First-principles data

Q: What does scalar-relativistic r²SCAN give for the isolated neutral Hf–W diatomic system (lowest-energy electronic state found)?
A: The highest occupied molecular orbital energy at a separation of 0.9 Å is -5.42 eV, the highest occupied molecular orbital energy at a separation of 1 Å is -4.92 eV, the highest occupied molecular orbital energy at a separation of 1.1 Å is -4.65 eV, the highest occupied molecular orbital energy at a separation of 1.2 Å is -4.54 eV, the highest occupied molecular orbital energy at a separation of 1.3 Å is -4.19 eV and the highest occupied molecular orbital energy at a separation of 1.4 Å is -3.55 eV.

Task: estimate the scalar-relativistic r²SCAN result for the isolated neutral As–In diatomic system (lowest-energy electronic state found).
Answer: highest occupied molecular orbital energy at a separation of 2.2 Å -5.11 eV and highest occupied molecular orbital energy at a separation of 2.4 Å -4.81 eV

Task: estimate the scalar-relativistic r²SCAN result for the isolated neutral Ti–Co diatomic system (lowest-energy electronic state found).
Answer: highest occupied molecular orbital energy at a separation of 0.5 Å -4.30 eV, highest occupied molecular orbital energy at a separation of 0.6 Å -3.01 eV, highest occupied molecular orbital energy at a separation of 0.7 Å -2.88 eV, highest occupied molecular orbital energy at a separation of 0.8 Å -2.98 eV, highest occupied molecular orbital energy at a separation of 0.9 Å -3.11 eV and highest occupied molecular orbital energy at a separation of 1 Å -3.19 eV

Task: estimate the scalar-relativistic r²SCAN result for an isolated pair of neutral Br and Rb atoms (lowest electronic state found).
Answer: highest occupied molecular orbital energy at a separation of 1.3 Å -2.88 eV, highest occupied molecular orbital energy at a separation of 1.4 Å -2.83 eV, highest occupied molecular orbital energy at a separation of 1.5 Å -2.88 eV, highest occupied molecular orbital energy at a separation of 1.6 Å -2.67 eV, highest occupied molecular orbital energy at a separation of 1.8 Å -3.02 eV and highest occupied molecular orbital energy at a separation of 2 Å -3.96 eV

Q: What does scalar-relativistic r²SCAN give for the isolated neutral He–La diatomic system (lowest-energy electronic state found)?
A: The highest occupied molecular orbital energy at a separation of 0.1 Å is -3.25 eV, the highest occupied molecular orbital energy at a separation of 0.125 Å is -3.22 eV, the highest occupied molecular orbital energy at a separation of 0.15 Å is -1.88 eV, the highest occupied molecular orbital energy at a separation of 0.2 Å is -2.12 eV, the highest occupied molecular orbital energy at a separation of 0.25 Å is -2.19 eV and the highest occupied molecular orbital energy at a separation of 0.3 Å is -1.98 eV.

Task: estimate the scalar-relativistic r²SCAN result for the isolated neutral Sn–Cs diatomic system (lowest-energy electronic state found).
Answer: highest occupied molecular orbital energy at a separation of 0.8 Å -3.30 eV, highest occupied molecular orbital energy at a separation of 0.9 Å -2.61 eV, highest occupied molecular orbital energy at a separation of 1 Å -2.66 eV, highest occupied molecular orbital energy at a separation of 1.1 Å -2.91 eV, highest occupied molecular orbital energy at a separation of 1.2 Å -3.05 eV and highest occupied molecular orbital energy at a separation of 1.3 Å -3.11 eV

Q: What does scalar-relativistic r²SCAN give for an isolated pair of neutral H and Ne atoms (lowest electronic state found)?
A: The highest occupied molecular orbital energy at a separation of 0.25 Å is -3.00 eV, the highest occupied molecular orbital energy at a separation of 0.3 Å is -3.01 eV, the highest occupied molecular orbital energy at a separation of 0.35 Å is -3.02 eV, the highest occupied molecular orbital energy at a separation of 0.4 Å is -3.03 eV, the highest occupied molecular orbital energy at a separation of 0.45 Å is -3.03 eV and the highest occupied molecular orbital energy at a separation of 0.5 Å is -3.04 eV.

Q: What does scalar-relativistic r²SCAN give for the isolated neutral Sc–Lu diatomic system (lowest-energy electronic state found)?
A: The highest occupied molecular orbital energy at a separation of 0.3 Å is -4.57 eV, the highest occupied molecular orbital energy at a separation of 0.35 Å is -4.39 eV, the highest occupied molecular orbital energy at a separation of 0.4 Å is -5.32 eV, the highest occupied molecular orbital energy at a separation of 0.45 Å is -5.10 eV, the highest occupied molecular orbital energy at a separation of 0.5 Å is -5.00 eV and the highest occupied molecular orbital energy at a separation of 0.6 Å is -4.92 eV.